Q: What does DFT (PBEsol) give for Ga2AlAs3 [P3m1]?
A: The a is 4.024 angstrom, the c-axis length is 9.846 angstrom, the calculated density is 4.706 g cm⁻³, the mean NN distance is 2.461 angstrom and the minimum interatomic distance is 2.459 angstrom.

Q: What does optB86b-vdW give for the (110) surface of Ti2TaAl3 [Pmmm] (9.2 Å film) (remark: doubtful: it includes the strain energy of another functional's geometry)?
A: The E_surf is 2.02 J m⁻².

Q: What does DFT (PBEsol) give for Ga₂NP [R3m, #160]?
A: The V/N is 15.5 Å3/atom.

Q: What does hybrid DFT (HSE06) give for HfS₂Se₂Zr [P3m1, #156] ((0001) biaxial strain, ε∥ = +2.4%)?
A: The calculated largest Eg near the Fermi energy is 1.270 eV and the calculated HOMO-LUMO energy gap ΔEHL is 1.270 eV.

Task: estimate the PBE0@PBE result for As₂CaCd₂ [P3̄m1, #164].
Answer: calculated minimum vertical band gap 1.427 eV

Q: What does rev-vdW-DF2 give for a Bi-on-Te substitution (site 1 of 2) in GaIn₃Se₂Te₂ [P3m1, #156] (sublattice concentration 1/8) (remark: doubtful: the moment doesn't fit the electron count, so bands are partly filled on this k-mesh)?
A: The M_tot per cell is 0.556 Bohr magnetons and the maximum local spin moment is 0.147 Bohr magnetons.

Q: What does DFT (PBEsol) give for Li₂NbO₆Ta [R3̄, #148]?
A: The V/N is 10.6 Å3/atom.

Q: What does PET-OMat-S (machine-learned potential) give for As₂HgNaSb₂Sc₃ [Cmm2, #35]?
A: The B0 is 40 GPa.

Q: What does hybrid DFT (HSE06) give for a (100)-oriented tin dioxide surface [P4₂/nmc, #137] (film 10.8 angstroms in thickness)?
A: The calculated minimum vertical band gap is 1.786 eV.
Experimentally, bulk SnO2 (P42/mnm) has a band gap of 3.5 eV (approximate).

Q: What does DFT (r2SCAN) give for a neutral Ti self-interstitial in Hf₃S₈Ti [P2/m, #10] (calculated in a cell of 24 atoms) (remark: doubtful: the moment doesn't fit the electron count, so bands are partly filled on this k-mesh)?
A: The calculated largest Eg near the Fermi energy is 0.379 eV and the calculated HOMO-LUMO energy gap ΔEHL is 0.000 eV.

Q: What does MACE-MPA-0 (machine-learned potential) give for a P-on-O substitution in α-alumina [R3̄c, #167] (sublattice concentration 1/24)?
A: The substitutional energy is 10.62 eV.

Task: estimate the DFT (PBEsol) result for a neutral In self-interstitial in CdIn₄O₈Zn [F4̄3m, #216] (calculated in a cell of 28 atoms).
Answer: calculated largest Eg near the Fermi energy 0.305 eV and calculated HOMO-LUMO energy gap ΔEHL 0.000 eV

Task: estimate the DFT (PBE) result for a neutral vacant Li site in AgCl₂Li [P3m1, #156] (calculated in a cell of 36 atoms).
Answer: average outward displacement of the defect's nearest neighbors 0.222 angstrom and largest host-atom relaxation distance 0.234 angstrom

Q: What does DFT-LDA give for GeO₈Si₂Sn [C2, #5]?
A: The B0 is 18 GPa.

Q: What does optB88-vdW give for an In-on-Si substitution in GeSiTi₂ [C2/m, #12] (14.3% In substitution)?
A: The DOS near EF (about ±0.4 eV) is 0.650 states/eV per atom.

Task: estimate the DFT (PBEsol) result for Cd₃STe₃Zn [R3m, #160].
Answer: hole conductivity effective mass (directional harmonic mean) 0.204 mₑ, Voigt–Reuss–Hill shear modulus 16.41 GPa, Hill Young's modulus EH 44.16 GPa, highest zone-center phonon frequency of the computed cell 257.1 cm-1, enthalpy of mixing ΔH_mix from the P4̄3m end members Cd₃ZnTe₄ and Cd₃ZnS₄ 28.82 meV atom⁻¹ and Poisson's ratio νH in the Hill approximation 0.346

Q: What does DFT (PBE) give for Ni₃Sb₂Sn₂ [C2/m, #12]?
A: The DOS near EF (about ±0.2 eV) is 0.463 states/eV per atom.

Q: What does DFT (PBEsol) give for B substituting for Si (site 1 of 2) in Mg4SnGeSi2N8 [P1] (1 in 4)?
A: The M_tot per cell is 1 Bohr magnetons and the maximum local spin moment is 0.249 Bohr magnetons.

Task: estimate the r2SCAN+D3(BJ) result for Al₃As₄In₂Sb [Cm, #8] (remark: doubtful: it includes the strain energy of another functional's geometry).
Answer: E_form -0.44 eV atom⁻¹

Q: What does rSCAN give for P substituting for C (site 2 of 2) in W2C [P-31m] (1 in 9)?
A: The DOS near EF (about ±0.4 eV) is 0.560 states/eV per atom.

Q: What does PW91 give for BiBr₉Cs₃Sb [P3m1, #156] (remark: doubtful: it includes the strain energy of another functional's geometry)?
A: The enthalpy of mixing ΔH_mix from the P3̄m1 end members Cs₃Sb₂Br₉ and Cs₃Bi₂Br₉ is -0.199 meV atom⁻¹.

Q: What does DFT (PBEsol) give for a (112̄0)-oriented BaCd₂P₂ surface [P3̄m1, #164] (film 8.9 angstroms in thickness)?
A: The electron affinity (EA) is 3.15 eV.

Task: estimate the PET-OMAD-S (machine-learned potential) result for a two-dimensional crystal of NbS₂Se₂W [Cm, #8] (1 layer thick) (remark: doubtful: it includes the strain energy of another functional's geometry).
Answer: E_form -0.88 eV atom⁻¹

Q: What does SevenNet-l3i5 (machine-learned potential) give for a neutral vacant Ti site (3-fold site) in C₅Ti₈ [R3̄m, #166] (26-atom cell, Ti-rich growth conditions)?
A: The defect formation energy is 3.50 eV.

Q: What does DFT (PBE) give for a neutral vacant N site in Fe₇MnN₂ [P4/mmm, #123] (calculated in a cell of 40 atoms)?
A: The DOS near EF (about ±0.4 eV) is 1.017 states/eV per atom, the spin polarisation near the Fermi level is -38.94 %, the M_tot per cell is 82.11 Bohr magnetons and the maximum local spin moment is 3.590 Bohr magnetons.

Q: What does rev-vdW-DF2 give for a two-dimensional crystal of O₂PtZn [P4/nmm, #129] (1 layer thick) (remark: doubtful)?
A: The hole conductivity effective mass (directional harmonic mean) is 1.292 mₑ.

Task: estimate the DFT (r2SCAN) result for a Si-on-Ge substitution (3-fold site) in Cr₃Ge₂ [P6̄m2, #187] (sublattice concentration 1/12).
Answer: DOS near EF (about ±0.4 eV) 0.702 states/eV per atom

Task: estimate the DFT (PBEsol) result for O substituting for N in Li4NF [I41/a] (1 in 8).
Answer: calculated largest Eg near the Fermi energy 2.000 eV and calculated HOMO-LUMO energy gap ΔEHL 0.000 eV

Task: estimate the DFT (PBEsol) result for Zr2Nb3CN4 [Cm].
Answer: DOS near EF (about ±0.4 eV) 0.353 states/eV per atom

Task: estimate the RPBE result for the (11-20) surface of layered hexagonal AlN [P63/mmc] (16.5 Å film) (remark: doubtful: it includes the strain energy of another functional's geometry).
Answer: E_surf 1.72 J m⁻²

Task: estimate the DFT (PBEsol) result for a (0001)-oriented beta-silicon nitride surface (film 5.8 angstroms in thickness).
Answer: E_vac − E_VBM 6.23 eV

Q: What does DFT (PBEsol) give for a two-dimensional crystal of boron phosphide?
A: The calculated energy band gap is 0.87 eV.